4H-carborundum, vacant C site next to C-site Cl, 4H polytype, charge +2, spin 1/2, on the quasi-cubic site of C and the quasi-cubic site of C, about C1 symmetry, nucleus: C with 4 Si at 1.87 to 2.04 Å, 3.41 Å from the atom with the most spin by r2SCAN on HSE06 geometries => Voronoi atomic spin population ρ 0.048 electrons
diamond cubic Si in Fd-3m, C on Si's site next to Sb on Si's site, charge 0, spin 1/2, about C3v symmetry, nucleus: Si with 4 Si at 2.35 to 2.37 Å, 5.63 Å from the atom with the most spin, mean of 3 alike by DD-PBE0 on HSE06 geometries => Voronoi atomic spin population ρ 0.011 electrons